{"formula": "InCd2AgS4", "sg": "I-42m, no. 121", "xc": "PET-MAD-S 1.6+D3(BJ) (machine-learned potential)", "formation energy per atom [eV per atom]": -0.7}
{"formula": "Co2WNb2Ti", "sg": "I4mm, no. 107", "case": "(001) biaxial strain, ε = -1.5%", "xc": "DFT-PBEsol", "D(E) averaged from about 0.4 eV below to about 0.4 eV above EF [states/eV per atom]": 1.097, "strain energy per atom [meV per atom]": 7.939, "mean biaxial stress (tension positive) [GPa]": -5.809}
{"formula": "GaIn4Sb5", "sg": "I-4, no. 82", "xc": "WC", "remark": "doubtful: it includes the strain energy of another functional's geometry", "formation energy per atom [eV per atom]": -0.1}
{"formula": "Ti2VSi2", "sg": "P4/mbm", "case": "on the lattice of Hf2VSi2", "xc": "PBEsol+DMFT", "largest long-lived d-shell local moment in the paramagnetic state [μB]": 0.529, "largest instantaneous d-electron local moment [μB]": 2.052, "quasiparticle mass enhancement": 1.375}
{"formula": "BaMgS2", "sg": "Pmmn", "xc": "MACE-MPA-0 (machine-learned potential)", "bulk modulus [GPa]": 51}
{"formula": "δ′-niobium nitride", "case": "under uniaxial strain of +3% in the [11-20] direction", "xc": "DFT-r2SCAN", "D(E) averaged from about 0.2 eV below to about 0.2 eV above EF [states/eV per atom]": 0.185, "average band velocity magnitude at EF [10⁵ m/s]": 4.697, "strain energy per atom [meV per atom]": 14.39, "uniaxial stress (tension positive) [GPa]": 14.43}
{"formula": "Cd3MnMg4S4Te4", "sg": "Cm, no. 8", "case": "under uniaxial strain of +3% in the [010] direction", "xc": "TASK", "calculated band gap [eV]": 2.7}
{"formula": "In3CoAu3Pd2", "sg": "P-62m, no. 189", "case": "5 GPa", "xc": "revTPSS", "net spin moment [μB/atom]": 0.2}